DFT results

Task: estimate the r2SCAN-L result for Na3Mn2BiO6 (C2/m) (at 15 gigapascals).
Answer: maximum local spin moment 3.486 μ_B

Q: What does DFT-r2SCAN give for Ag3AsO4 (P-43n) (at 2 GPa)?
A: The mean density of states in a window of roughly ±0.4 eV centred on EF is 0.250 states/eV per atom.